DFT results

## ordered Sc₀.₄In₀.₂Al₀.₃Ga₀.₁N in Cm
PBEsol results
cell volume per atom: 10.4 A^3/atom

## ordered HfS₁.₅Se₀.₅ in Cm, nanosheet, 2L
rVV10 results
cleavage energy: 0.39 J m-2

## omeiite (OsAs₂), substitutional Co impurity at the Os site, doped at 1 in 8, biaxially strained by +0.5% in the (010) plane
PBE results
calculated energy separation between the highest filled and lowest empty states: 0.116 eV

## InSe (indium monoselenide), nanosheet
LDA results
calculated largest Eg near the Fermi energy: 1.343 eV
calculated energy separation between the highest filled and lowest empty states: 1.343 eV

## BAs (boron arsenide), nanosheet
HSEsol results
remark: doubtful: differences from other cells or methods may come from unequal k-meshes, smearings or other settings
ionization potential (IP): 5.26 eV

## iron molybdenum silicide (FeMoSi₂) in P2₁, (1 0 0) face, d_slab = 9.3 Å
PBE results
work function: 3.65 eV

## barium lead arsenide (Ba₂PbAs₂) in Cmc2₁
HSE06@PBE results
calculated smallest valence-to-conduction band gap at the same k-point: 0.908 eV

## PtPdSe₂S₂ in Pc
rev-vdW-DF2 results
cell volume per atom: 21.1 A^3/atom

## ordered Al₀.₂₅In₀.₇₅Se in P1
rVV10 results
max. Γ phonon freq. (computed cell): 299.6 cm-1

## tantalum tungsten carbide (TaWC) in P3m1, neutral Ta vacancy, 27 atoms per supercell
WC results
density of electronic states g(E) within roughly 0.4 eV on either side of the Fermi level: 0.431 states/eV per atom

## ordered Mg₀.₅Cd₀.₅SnO₃ in R3, neutral Cd vacancy, 40-atom host supercell, chemical potentials taken from the elemental phases
PET-OMat-S (machine-learned potential) results
energy of formation: 5.32 eV

## TaS2 in R-3m, sheet, 1 layer
PBE+D3(BJ) results
cleavage energy: 0.57 J m-2

## wurtzite beryllium oxide(101̄0) surface in P6₃mc, d_slab = 11.7 Å
PBEsol results
average nearest-neighbor distance ⟨dNN⟩: 1.598 angstrom
separation of the film's two opposite outermost atomic planes: 10.04 angstrom
shortest interatomic distance: 1.501 angstrom

## YCl3 in C2/m, sheet, 1 layer
LDA results
ionization potential (IP): 8.59 eV

## Co₃NiGeSi₃ in R3, neutral Ge vacancy, 32 atoms per supercell
SCAN results
density of electronic states g(E) within roughly 0.4 eV on either side of the Fermi level: 0.352 states/eV per atom

## RhPt in P4/mmm
PBE results
density of electronic states g(E) within roughly 0.2 eV on either side of the Fermi level: 1.834 states/eV per atom

## SnSi2Ge3 in Imm2
PBE results
calculated E_gap: 0.23 eV

## Zn₃O₂S(1 0 0) surface in Imm2, d_slab = 6.9 Å
MACE-MPA-0 (machine-learned potential) results
surface energy per unit area: 0.52 J m-2

## Si₂CGe(1 0 0) surface in P4̄m2, d_slab = 12.2 Å
SCAN results
remark: doubtful: it includes the strain energy of another functional's geometry
surface energy per unit area: 0.75 J m-2

## ordered AlSe₀.₇₅S₀.₂₅ in P3m1, neutral Se vacancy (site 1 of 3), 32-atom host supercell, chemical potentials taken from the elemental phases
PBE+D3(BJ) results
energy of formation: 3.23 eV

## sinoite (disilicon dinitride oxide), substitutional B impurity at the Si site, substituted fraction x = 1/12
PBE results
net spin magnetic moment per cell: 1 μB
max. atomic spin moment ms: 0.195 μB

## Ca₄P₂O in I4/mmm, substitutional N impurity at the O site, substituted fraction x = 1/5
PBE results
ΔE_sub: 4.89 eV

## GaAl3Sb3As in Pm
PBEsol results
cell volume per atom: 27.5 A^3/atom

## gold yttrium selenide (AuYSe₂) in P3m1
PET-OMat-S (machine-learned potential) results
GH: 10.03 GPa
modulus of elasticity (Hill average): 26.97 GPa
elastic constant C11: 64.10 GPa
elastic constant C12: 42.57 GPa
elastic constant C13: 24.02 GPa
elastic constant C33: 21.33 GPa